La2AgAs in Cmcm by DFT (PBEsol) -> density of states within about 0.2 eV of the Fermi level 0.681 states/eV per atom
hexagonal YGaO3 in P63cm, Ti substituting for Y (site 1 of 2), 1 in 6 by hybrid DFT (HSE06) -> theoretical widest gap near the Fermi level 3.021 eV, theoretical gap between filled and empty levels 1.685 eV, net spin moment of the cell 1 μB, largest spin moment on one atom 0.896 μB
MnAgIn2S4 in I-42m by MACE-MPA-0 (machine-learned potential) -> elastic constant C44 15.19 GPa, highest zone-centre vibration of the computed cell 289.4 cm⁻¹, Poisson's ratio (Hill average) 0.380, longitudinal speed of sound in a polycrystal 3.828 km/s, transverse speed of sound in a polycrystal 1.687 km/s, elastic Debye temperature 194.0 K
bcc Ta, (001)-oriented surface, 14.8-Å-thick slab by WC -> density of states within about 0.2 eV of the Fermi level 0.997 states/eV per atom
Ba2SrS3 in Immm, (010)-oriented surface, 9.3-Å-thick slab by vdW-DF3-opt2 (remark: doubtful: it includes the strain energy of another functional's geometry) -> surface energy 0.47 J/m²
Fe3SnC in Pm-3m, In-on-Sn substitution, 1-in-8 replacement by DFT (r2SCAN) (remark: doubtful) -> net spin moment of the cell 46.74 μB
YZr2Ga in Cmcm by r²SCAN+SOC -> formation energy -0.38 eV per atom
CaHf4Zn5 in P4/mmm by TM (remark: doubtful: it includes the strain energy of another functional's geometry) -> formation energy -0.18 eV per atom